{"compound": "BaLaPd2P2", "space_group": "P-3m1", "method": "PET-OMat-S (machine-learned potential)", "volume [Å³/atom]": 23.1}
{"compound": "Li3 Te4 V1", "space_group": "P4̄3m", "method": "HISS", "elastic constant C44 [GPa]": 1.69, "Poisson's ratio (Hill average)": 0.314}
{"compound": "Br6 Lu1 Na3", "space_group": "R3", "method": "PBEsol+D3", "formation energy [eV/atom]": -1.98}
{"compound": "C2 Mo2 V1", "space_group": "R3̄m", "method": "DFT-PBEsol", "formation energy [eV/atom]": -0.30}
{"compound": "Al1 Be1 Ga1 Se4", "space_group": "I4̄", "method": "DFT-PBEsol", "static dielectric constant": 9.8}
{"compound": "Au2 Be1 Si1 Te4", "space_group": "I4̄", "method": "DFT (LDA)", "remark": "doubtful: it includes the strain energy of another functional's geometry", "formation energy [eV/atom]": -0.06}
{"compound": "ordered In₀.₂₅Ga₀.₂₅Al₀.₅P₀.₅Sb₀.₅", "space_group": "Pm", "method": "DFT-HSE06", "mean distance from Ga to its 4 nearest neighbours [Å]": 2.568, "mean distance from In to its 4 nearest neighbours [Å]": 2.669}
{"compound": "cinnabar (HgS)", "space_group": "P3₂21", "method": "DFT-PBEsol", "remark": "doubtful", "static dielectric constant": 22.3, "experiment": "static permittivity = 20 (cinnabar, at 1 MHz)"}